r2SCAN meta-GGA run on In3As2Sb in Cmc21, (110) surface, 13.0 Å film finished: IP = 5.0 eV